Relaxed structures from a DFT study of Ga on P's site at the P core of the 30° Shockley partial in InP (F-43m)

They can include metastable forms and reference structures, such as a clean host or a free molecule. Learned potentials proposed many of the starting structures, and made any amorphous part.

The defect in the dipole's cell (GaIn288P287), relaxed in r2SCAN:
576
Lattice="22.3452 -20.4671 0.9988 21.172 20.4671 -0.9253 0 0 16.707" pbc="T T T"
P 13.001 9.783 -0.404
In 29.877 10.614 -0.361
In 27.542 7.206 -0.263
P 27.484 9.76 -0.265
In 15.427 10.63 -0.275
P 17.9 6.408 -0.227
P 25.137 6.367 -0.199
In 20.318 7.236 -0.193
P 20.275 9.789 -0.208
In 22.687 10.628 -0.204
P 15.457 13.192 -0.249
P 22.675 13.183 -0.16
In 17.879 14.044 -0.171
In 25.078 14.029 -0.192
In 25.224 3.813 -0.138
P 17.957 16.602 -0.076
P 25.114 16.582 -0.098
In 22.955 0.414 0.025
In 15.924 0.501 0.041
In 20.38 17.47 -0.05
P 18.323 -3.82 0.21
In 28.008 -2.979 0.235
P 13.598 -0.399 0.167
In 13.671 -2.941 0.263
P 30.529 -7.235 0.393
P 32.977 -3.742 0.368
In 32.947 -6.322 0.484
P 8.618 -7.314 0.601
Ga 11.381 -3.881 0.8
In 6.333 -3.02 0.787
In 35.415 -2.922 0.848
P 6.409 -0.464 0.896
In 4.076 0.461 1.002
P 42.963 -0.439 1.106
In 40.569 0.429 1.168
P 4.42 2.994 1.25
P 35.621 -0.388 1.276
In 6.886 3.788 1.309
P 6.932 6.354 1.421
In 35.925 3.906 1.509
P 35.967 6.462 1.542
In 9.363 7.192 1.622
P 9.993 -0.703 1.739
P 11.9 2.91 1.737
P 33.523 3.14 1.681
In 31.154 7.318 1.691
P 31.128 9.875 1.713
In 11.792 10.668 1.666
P 14.243 6.382 1.769
P 28.772 6.402 1.82
P 16.646 9.788 1.825
In 26.297 10.621 1.837
In 14.308 3.825 1.853
In 28.836 3.838 1.883
P 21.525 6.381 1.903
In 16.666 7.231 1.854
In 23.935 7.222 1.891
P 23.891 9.777 1.881
In 19.064 10.635 1.881
P 19.077 13.193 1.922
P 26.273 13.174 1.881
In 21.489 14.046 1.94
P 31.27 -0.45 1.976
P 19.197 2.988 1.956
P 26.439 2.975 1.955
In 21.609 3.827 1.969
P 21.554 16.603 2.037
In 23.964 17.468 2.018
P 24.191 -0.439 2.111
In 19.376 0.44 2.141
In 26.59 0.42 2.071
In 21.94 -16.618 2.249
P 16.979 -0.404 2.194
In 12.255 0.395 2.165
P 19.532 -17.478 2.292
P 22.007 -14.06 2.331
In 24.424 -13.214 2.341
P 19.584 -7.23 2.35
In 21.999 -6.389 2.338
P 21.949 -3.834 2.266
In 17.168 -2.954 2.322
In 24.36 -2.991 2.272
In 33.512 0.672 2.327
In 17.201 -13.177 2.385
P 24.447 -10.655 2.37
P 17.198 -10.622 2.409
In 19.61 -9.786 2.367
In 26.869 -9.815 2.418
P 26.86 -7.255 2.385
P 12.249 -7.026 2.427
In 14.731 -6.329 2.404
P 14.781 -3.786 2.422
P 29.24 -3.841 2.356
In 31.657 -2.948 2.393
In 12.329 -9.654 2.478
In 29.281 -6.399 2.461
P 31.727 -10.698 2.563
P 34.159 -7.222 2.6
In 7.491 -6.428 2.737
In 9.869 -3.15 2.698
In 36.591 -6.396 2.827
In 7.844 0.412 2.826
P 7.466 -3.887 2.865
P 36.655 -3.836 2.918
In 39.1 -3.002 3.018
P 2.983 -0.441 3.111
P 39.371 -0.453 3.237
In 0.592 0.435 3.165
In 36.981 0.385 3.344
P 8.141 2.915 3.403
P 37.099 2.973 3.558
In 34.757 7.339 3.619
P 10.586 6.302 3.736
In 10.597 3.717 3.759
In 32.384 4.005 3.795
P 32.344 6.537 3.781
In 13 7.213 3.839
P 13.001 9.786 3.775
In 29.917 10.678 3.822
In 27.559 7.242 3.91
P 27.521 9.799 3.913
In 15.424 10.64 3.904
P 15.446 13.203 3.93
P 15.534 2.975 3.977
P 30.044 2.977 3.957
In 17.96 3.821 4.029
In 25.227 3.826 4.035
P 17.887 6.377 3.953
P 25.155 6.383 3.975
In 20.305 7.223 3.986
P 20.277 9.781 3.97
In 22.689 10.631 3.974
P 22.694 13.19 4.017
In 17.869 14.047 4.012
In 25.099 14.049 3.986
In 30.132 0.395 4.104
P 22.825 2.974 4.064
P 17.935 16.605 4.115
P 25.143 16.61 4.097
In 20.354 17.469 4.133
P 20.602 -0.433 4.215
P 27.744 -0.449 4.197
In 15.678 0.431 4.243
In 22.994 0.422 4.192
P 23.136 -17.474 4.335
In 25.559 -16.617 4.343
In 18.319 -16.62 4.387
P 25.633 -14.06 4.433
In 20.798 -13.206 4.423
P 23.212 -7.244 4.432
In 18.364 -6.385 4.432
P 18.359 -3.832 4.401
P 25.578 -3.849 4.38
In 20.756 -2.985 4.358
In 27.996 -2.993 4.42
P 13.239 -0.422 4.393
P 18.388 -14.056 4.459
In 28.062 -13.228 4.499
P 28.095 -10.662 4.516
P 13.56 -10.564 4.537
P 20.813 -10.646 4.452
In 15.986 -9.77 4.497
In 23.229 -9.802 4.453
P 15.945 -7.22 4.475
In 25.633 -6.405 4.462
P 32.993 -3.729 4.541
In 13.484 -2.969 4.474
In 30.52 -9.803 4.631
P 30.534 -7.229 4.568
In 11.096 -6.294 4.639
In 32.951 -6.314 4.659
P 8.728 -7.238 4.794
P 11.063 -3.724 4.845
In 6.372 -2.987 4.981
In 35.456 -2.963 5.018
P 6.734 -0.437 5.027
In 33.6 0.667 5.124
In 4.292 0.428 5.154
P 42.885 -0.439 5.296
In 40.494 0.435 5.37
P 4.444 2.983 5.421
P 35.843 -0.463 5.477
In 6.884 3.812 5.479
P 6.934 6.374 5.592
In 35.949 3.926 5.653
P 35.964 6.482 5.695
In 9.365 7.201 5.793
In 11.791 10.674 5.842
P 11.842 2.882 5.942
P 33.568 3.121 5.851
P 14.228 6.357 5.95
In 31.137 7.308 5.891
P 31.124 9.851 5.896
In 14.274 3.792 6.04
In 28.82 3.835 6.024
P 28.757 6.395 5.993
In 16.654 7.216 6.028
P 16.641 9.777 5.998
In 26.303 10.622 6.011
P 19.196 2.976 6.129
P 26.425 2.971 6.128
In 21.608 3.821 6.143
P 21.527 6.376 6.077
In 23.938 7.221 6.063
P 23.896 9.777 6.056
In 19.061 10.627 6.055
P 19.079 13.186 6.093
P 26.287 13.176 6.058
In 21.491 14.045 6.111
P 31.481 -0.377 6.177
P 21.547 16.603 6.208
In 23.95 17.481 6.188
P 16.98 -0.434 6.29
P 24.162 -0.447 6.305
In 19.374 0.426 6.273
In 26.551 0.417 6.272
In 21.925 -16.614 6.426
P 19.513 -17.473 6.467
P 22.002 -14.056 6.507
In 24.418 -13.203 6.518
P 24.448 -10.646 6.545
In 19.607 -9.788 6.542
P 19.575 -7.233 6.524
In 21.993 -6.397 6.515
P 14.719 -3.846 6.536
P 21.95 -3.841 6.458
P 29.27 -3.818 6.529
In 17.114 -2.986 6.46
In 24.359 -2.998 6.457
In 17.203 -13.175 6.555
P 17.192 -10.62 6.58
In 26.873 -9.807 6.596
P 12.354 -7.261 6.642
P 26.872 -7.245 6.56
In 14.756 -6.398 6.584
In 29.294 -6.382 6.637
In 31.689 -2.903 6.568
In 12.107 0.399 6.588
P 31.728 -10.691 6.739
In 12.369 -9.806 6.667
P 34.156 -7.218 6.777
In 7.513 -6.443 6.905
In 36.587 -6.397 7.017
P 7.515 -3.9 7.041
In 9.916 -3.092 7.028
P 36.642 -3.839 7.126
In 39.078 -2.983 7.208
P 3.002 -0.427 7.207
In 0.607 0.44 7.286
In 7.676 0.443 7.261
P 39.31 -0.431 7.461
In 36.918 0.47 7.595
P 8.09 2.962 7.598
P 37.094 3.029 7.739
P 9.931 -0.617 7.792
In 34.761 7.284 7.814
In 32.367 3.91 7.945
P 10.575 6.318 7.915
P 32.352 6.463 7.948
In 10.561 3.739 7.958
In 12.995 7.215 8.015
P 13 9.788 7.95
In 29.903 10.642 7.999
P 15.558 2.972 8.149
P 30.004 3.002 8.122
P 17.892 6.386 8.127
In 27.547 7.218 8.091
P 20.276 9.782 8.145
P 27.508 9.775 8.09
In 15.426 10.632 8.079
In 22.689 10.627 8.148
P 15.454 13.194 8.104
In 30.187 0.454 8.207
P 22.816 2.966 8.244
In 17.971 3.834 8.199
In 25.222 3.817 8.215
P 25.141 6.373 8.154
In 20.311 7.226 8.16
P 22.686 13.184 8.191
In 17.874 14.047 8.181
In 25.091 14.035 8.155
P 27.796 -0.437 8.342
P 17.949 16.605 8.28
P 25.113 16.589 8.26
In 20.369 17.476 8.31
P 20.546 -0.433 8.397
In 15.865 0.439 8.396
In 22.95 0.412 8.378
P 23.136 -17.471 8.503
In 25.559 -16.615 8.507
In 20.716 -2.985 8.525
P 13.526 -0.482 8.515
In 18.329 -16.609 8.573
P 25.632 -14.059 8.603
P 18.388 -14.048 8.636
In 20.799 -13.203 8.602
P 20.816 -10.644 8.627
In 23.233 -9.802 8.632
P 23.217 -7.245 8.606
In 18.368 -6.389 8.616
In 25.639 -6.404 8.637
P 18.31 -3.833 8.559
P 25.596 -3.846 8.554
In 28.012 -2.982 8.588
In 28.062 -13.228 8.676
P 28.093 -10.663 8.695
In 15.985 -9.79 8.683
P 15.958 -7.235 8.674
P 30.53 -7.233 8.747
P 32.979 -3.739 8.721
In 13.557 -3.037 8.652
P 13.575 -10.628 8.756
In 30.518 -9.807 8.809
In 11.171 -6.568 8.788
In 32.947 -6.32 8.838
P 11.241 -4.058 8.917
P 8.732 -7.284 8.964
In 6.328 -3.008 9.125
In 35.416 -2.918 9.201
P 6.391 -0.447 9.259
In 4.058 0.467 9.367
P 42.962 -0.435 9.464
In 40.567 0.433 9.523
P 35.625 -0.384 9.627
P 4.407 3.001 9.607
In 6.859 3.826 9.677
P 6.923 6.382 9.785
In 35.928 3.892 9.859
P 35.968 6.444 9.889
P 9.979 -0.636 10.031
P 33.523 3.132 10.034
In 9.362 7.196 9.982
In 31.144 7.285 10.044
In 11.791 10.671 10.021
P 11.895 2.913 10.088
P 14.241 6.378 10.121
P 31.126 9.83 10.069
In 14.303 3.821 10.204
In 28.83 3.823 10.235
P 28.761 6.383 10.172
In 16.664 7.226 10.205
In 23.932 7.219 10.243
P 16.644 9.784 10.177
P 23.894 9.776 10.232
In 19.062 10.632 10.231
In 26.301 10.621 10.185
P 26.294 13.178 10.225
P 31.271 -0.454 10.33
P 19.185 2.973 10.309
P 26.432 2.967 10.306
In 21.599 3.819 10.321
P 21.521 6.374 10.256
P 19.073 13.191 10.27
In 21.483 14.045 10.283
In 26.587 0.413 10.422
P 21.551 16.603 10.39
In 23.96 17.47 10.37
P 16.954 -0.43 10.545
P 24.188 -0.445 10.461
In 12.254 0.404 10.525
In 19.355 0.424 10.49
P 19.526 -17.473 10.646
In 21.935 -16.616 10.605
P 21.951 -3.841 10.61
In 24.362 -2.996 10.621
P 22.004 -14.058 10.685
In 17.2 -13.186 10.738
In 24.422 -13.214 10.699
P 24.445 -10.655 10.725
In 19.611 -9.792 10.719
P 26.859 -7.258 10.741
P 19.587 -7.238 10.7
In 22.001 -6.395 10.688
P 29.241 -3.843 10.711
In 17.12 -2.983 10.652
In 31.658 -2.951 10.747
In 33.513 0.666 10.682
P 17.2 -10.632 10.762
In 26.869 -9.819 10.778
In 14.762 -6.408 10.779
In 29.28 -6.401 10.815
P 14.728 -3.854 10.757
P 31.726 -10.694 10.92
In 12.376 -9.84 10.881
P 12.371 -7.298 10.889
In 9.953 -3.103 10.869
P 34.158 -7.22 10.955
In 7.525 -6.45 11.064
In 36.589 -6.395 11.181
P 7.555 -3.9 11.15
In 7.829 0.418 11.188
P 36.652 -3.835 11.273
In 39.096 -3.001 11.375
P 2.979 -0.44 11.477
In 0.588 0.437 11.526
P 39.37 -0.452 11.592
In 36.981 0.384 11.701
P 8.137 2.917 11.747
P 37.096 2.971 11.918
In 34.776 7.268 11.999
In 10.598 3.703 12.124
P 10.585 6.291 12.092
P 32.345 6.518 12.136
P 13 9.781 12.128
In 32.381 3.989 12.15
In 12.997 7.206 12.192
In 29.916 10.653 12.167
P 15.526 2.962 12.329
P 30.039 2.967 12.31
P 17.881 6.37 12.305
P 25.15 6.376 12.327
In 20.3 7.218 12.338
In 27.554 7.23 12.261
P 20.271 9.776 12.32
P 27.516 9.786 12.263
In 15.423 10.636 12.255
In 22.683 10.626 12.322
P 15.445 13.2 12.282
In 25.085 14.044 12.313
P 22.822 2.97 12.415
In 17.953 3.813 12.383
In 25.224 3.82 12.386
P 22.682 13.186 12.359
In 17.868 14.044 12.363
P 25.175 16.603 12.425
P 27.74 -0.454 12.549
In 22.991 0.419 12.54
In 30.129 0.387 12.457
P 17.934 16.602 12.469
In 20.354 17.466 12.487
P 20.599 -0.436 12.56
In 15.67 0.418 12.602
P 23.132 -17.473 12.692
In 18.316 -16.62 12.745
In 25.556 -16.619 12.706
P 25.576 -3.851 12.732
P 18.359 -3.839 12.718
In 20.754 -2.987 12.692
P 13.232 -0.453 12.744
P 18.385 -14.057 12.818
P 25.631 -14.062 12.793
In 20.795 -13.206 12.78
P 20.811 -10.646 12.809
In 23.228 -9.803 12.809
P 23.211 -7.245 12.787
In 18.384 -6.392 12.792
In 25.632 -6.408 12.817
In 13.513 -2.998 12.835
In 27.993 -2.997 12.773
In 28.061 -13.233 12.875
P 13.605 -10.657 12.943
P 28.094 -10.666 12.879
In 16.003 -9.791 12.863
P 15.977 -7.241 12.858
P 30.532 -7.231 12.924
In 11.127 -6.402 12.933
P 32.991 -3.731 12.897
In 30.518 -9.805 12.988
In 32.95 -6.315 13.014
P 11.097 -3.82 13.031
P 8.725 -7.262 13.145
In 6.421 -3.018 13.267
In 35.454 -2.965 13.375
P 6.753 -0.469 13.378
In 4.306 0.416 13.517
In 33.598 0.662 13.481
P 42.881 -0.442 13.653
In 40.492 0.434 13.727
P 35.843 -0.465 13.834
P 4.456 2.97 13.776
In 6.908 3.764 13.856
In 35.951 3.911 14.025
P 6.942 6.337 13.958
P 35.973 6.463 14.087
In 9.366 7.191 14.148
P 33.566 3.115 14.21
In 31.137 7.3 14.24
P 31.122 9.845 14.249
In 11.79 10.669 14.195
P 11.835 2.824 14.3
P 14.221 6.341 14.301
P 28.756 6.391 14.345
P 16.637 9.772 14.35
In 14.264 3.771 14.393
In 28.819 3.831 14.377
P 21.521 6.373 14.43
In 16.647 7.209 14.379
In 23.931 7.209 14.415
P 23.875 9.761 14.407
In 19.058 10.624 14.407
In 26.281 10.59 14.356
P 26.215 13.138 14.397
P 19.078 13.183 14.444
P 31.477 -0.379 14.533
P 19.2 2.981 14.481
P 26.424 2.969 14.48
In 21.611 3.82 14.495
In 21.491 14.042 14.459
In 23.974 17.469 14.525
P 16.996 -0.424 14.642
In 19.387 0.433 14.622
In 26.549 0.415 14.623
P 21.563 16.6 14.552
P 24.16 -0.447 14.655
P 19.512 -17.474 14.824
In 21.924 -16.614 14.784
P 21.943 -3.838 14.803
In 17.167 -2.975 14.793
In 24.354 -2.996 14.806
P 22 -14.056 14.863
In 17.205 -13.178 14.919
In 24.416 -13.203 14.876
P 24.447 -10.645 14.901
In 19.612 -9.786 14.903
P 19.584 -7.231 14.89
P 26.869 -7.244 14.917
In 14.769 -6.38 14.945
In 21.998 -6.393 14.872
P 14.789 -3.832 14.87
P 29.266 -3.819 14.884
In 31.685 -2.905 14.923
P 17.201 -10.623 14.952
In 12.374 -9.831 15.021
In 26.872 -9.806 14.954
P 12.371 -7.281 14.971
In 29.292 -6.382 14.992
In 12.092 0.322 14.959
P 31.727 -10.7 15.093
P 34.156 -7.223 15.131
In 7.424 -6.505 15.226
In 9.925 -3.49 15.28
In 36.587 -6.4 15.371
P 7.455 -3.966 15.376
P 36.642 -3.842 15.481
In 39.079 -2.988 15.563
P 3.007 -0.437 15.559
In 7.783 0.306 15.614
In 0.612 0.435 15.639
P 39.309 -0.436 15.816
In 36.919 0.464 15.955
P 8.137 2.862 15.956
P 37.099 3.021 16.108
P 9.993 -0.926 16.186
In 34.754 7.314 16.186
In 10.579 3.725 16.312
In 32.368 3.918 16.3
P 10.579 6.305 16.266
P 32.352 6.476 16.305
In 12.996 7.209 16.367
P 15.583 3.019 16.501
P 30.005 3.008 16.477
In 30.186 0.459 16.561
P 22.818 2.967 16.597
In 17.994 3.863 16.553
P 27.795 -0.433 16.696
P 20.552 -0.428 16.75
P 23.142 -17.476 16.855
In 18.331 -16.611 16.931
In 25.567 -16.623 16.859
In 10.957 -6.479 16.912
P 25.59 -3.84 16.907
In 20.728 -2.98 16.88
P 25.635 -14.065 16.955
P 18.392 -14.05 16.997
In 20.801 -13.201 16.959
In 28.067 -13.239 17.03
P 28.094 -10.672 17.048
P 20.819 -10.643 16.986
In 15.985 -9.77 17.041
In 23.234 -9.797 16.988
P 15.953 -7.214 17.04
P 23.219 -7.24 16.964
In 18.368 -6.375 16.974
In 25.639 -6.398 16.992
P 13.566 -10.586 17.134
In 30.518 -9.81 17.161
